First-principles data

## LaInN (space group P4/nmm)
r2SCAN+rVV10 results
volume per atom: 25.6 Å³ per atom

## HfNbC$_2$ (space group Pmmn)
HSE06 results
remark: doubtful: it includes the strain energy of another functional's geometry
E$_{form}$: -0.89 eV per atom